DFT results

| compound | space group | method | result |
|---|---|---|---|
| Zr6CuIn2 | P-62m, #189 | r2SCAN | unscreened Drude ħω_p 3.62 eV; minimum unscreened plasma energy over polarizations 1.91 eV; lowest plasmon excitation energy 15.03 eV; plasmonic quality factor −ε_1/ε_2 at 633 nm 0.15; solar absorptance α_s (opaque) 45 %; light transmittance τ_v of a 10 nm layer 27 % |
| Ca3RhPd | Fmmm, #69 | r2SCAN | volume per atom 24.1 A^3/atom |
| C11H12N2O3S | P-1, #2 | r2SCAN+rVV10 | m*_DOS (electrons) 7.5 mₑ; 300 K effective density of conduction-band states N_C 5.2e+20 cm⁻³; energy separation to the next conduction band 0.01 eV; effective hole mass 32 mₑ; hole density-of-states effective mass 15 mₑ; hole effective density of states (Nv) at 300 K 1.4e+21 cm⁻³ |
| CaSnS2 | P21/c, #14 | r2SCAN | Ca-site V_zz 1.08 ×10²¹ V/m²; EFG asymmetry parameter η at the Ca site 0.35; Ca quadrupolar coupling magnitude 1.07 MHz; highest nuclear quadrupole resonance frequency of calcium 0.226 MHz; Sn-site V_zz -11.3 ×10²¹ V/m²; EFG asymmetry parameter η at the Sn site 0.12 |